Computed values

Interstitial H (charge +1; 1.4 Å into the amorphous SiO2 from the interface; nearest its centre are H at 0.0 Å, O at 1.0 Å and O at 2.1 Å) in a stack of orthorhombic Hf0.5Zr0.5O2(100) on amorphous SiO2 was studied in PBEsol on HSE06 geometries (remark: atoms' shifts narrowly missed their lab check; one small model of the interface; the alloy is an ordered stand-in), where its initial-state O 1s BE shift due to the defect for the atom with the higher of 2 distinct values 3.2 Å from its center equals 0.42 eV, its initial-state Si 2p BE with the defect minus that without it, for one atom 3.2 Å from the defect center equals 0.30 eV, its initial-state O 1s core-electron binding energy shift (ΔCEBE) induced by the defect on one atom lying 3.3 Å from its centre, the lower in value of 2 classes at that radius equals 0.22 eV and its initial-state O 1s BE shift due to the defect for the atom with the higher of 2 distinct values 3.3 Å from its center equals 0.53 eV.
Within B3LYP-D4/C-PCM, the first transition state in the aqueous cleavage of the Ge-N bond of Ge(OH)3-NHGe(OH)3 (a cluster model of the oxidised surface of a nitride of Ge) by HF (3 further explicit waters, etchant at 1 mol/L, associative path; at this point: Ge-F forms and H transfer) is found to have a Ge–N distance to the leaving group of 1.822 Å, an absolute value of the imaginary frequency of 107 1/cm, a Ge···F distance for the bond being formed of 2.496 Å and an angle of the bond being formed to the leaving-group bond of 81 degrees.
Within GGA-PBEsol, Ni replacing Ti at the (011) twin boundary of C54-type TiSi2 (areal solute density 0.88 atoms/nm², lattice parameters ordered a < b < c) (remark: not checked against measurements) is found to have a minimum E_seg with respect to an equivalent bulk TiSi2 site (negative if bound) of -0.03 eV.
Within PBEsol + dilute-defect thermodynamics, antisite silicon on the osmium sublattice (SiOs) in osmium silicide OsSi [Pm-3m] (remark: not checked against measurements; uses lower magnetic states in which it wasn't relaxed) is found to have an Arrhenius formation energy at 300 °C at exact stoichiometry of 2.94 eV, an effective formation energy at 300 °C with 0.2 at.% excess Os of 5.32 eV and an effective formation energy at 300 °C with 0.2 at.% excess Si of 0.55 eV.
Within r2SCAN + Boltzmann transport with a constant mean free path, LaCuSn [P63/mmc] (r2SCAN structure) (remark: this method missed its lab check; the mean Hall coefficient's sign depends on the scattering that is assumed; the bands' parts of the mean Hall coefficient nearly cancel, so unequal scattering could change even its sign; so anisotropic that a polycrystal's value can lie far from the mean) is found to have an ordinary Hall coefficient for B ∥ a and ωcτ ≪ 1 at 295 K (RH < 0 for electrons) of -9.75 ×10⁻¹⁰ m³/C, a low-field ordinary RH (295 K, H ∥ c) of -2.13 ×10⁻¹⁰ m³/C and an ordinary ⟨RH⟩ (295 K, B → 0, orientation average) of -7.21 ×10⁻¹⁰ m³/C.
wurtzite AlN with La on 25% of the cation sites, with the dopants filling whole columns along c (stress-free, Al36La12N48 cell) was studied in r2SCAN+rVV10 (remark: not checked against measurements), where its unit-cell dimension a equals 3.307 Å and its c equals 5.273 Å.
Within RPBE//rev-vdW-DF2, the reaction CH3C(CH2)(CH3)N* → CH3C(CH3)N* + CH2* on Si-terminated Mo3Si(110) is found to have a forward activation barrier from the adsorbed reactant of 1.41 eV.
an intermediate of the gas-phase ligand exchange BBr3 + BH3 → BHBr2 + BH2Br (singlet, with both the old and the new bonds) was studied in ωB97X-D3(BJ), where its scissile B–Br bond distance equals 2.07 Å, its MBO of the B–Br bond that breaks in the reaction equals 0.79, its scissile B–H bond distance equals 1.32 Å, its MBO of the B–H bond that breaks in the reaction equals 0.50, its boron–hydrogen distance for the bond that the reaction forms equals 1.31 Å and its MBO(B–H) for the bond formed during the reaction equals 0.47.